DFT results

InAgS₂ (space group P3m1)
functional: DFT (LDA)
remark: without LO-TO splitting
highest-frequency Γ mode without LO–TO splitting: 327 cm⁻¹

Ru3Ni3GeSi5 (space group P4mm)
functional: PET-OMat-S (machine-learned potential)
remark: without LO-TO splitting
highest-frequency Γ mode without LO–TO splitting: 407 cm⁻¹

Zn₂Ru₄HfGe (space group P4/mmm)
functional: hybrid DFT (HSE06)
remark: without LO-TO splitting
highest-frequency Γ mode without LO–TO splitting: 259 cm⁻¹

AuRb₅O₂Se (space group P4/mmm)
functional: MACE-MPA-0 (machine-learned potential)
remark: without LO-TO splitting
highest-frequency Γ mode without LO–TO splitting: 540 cm⁻¹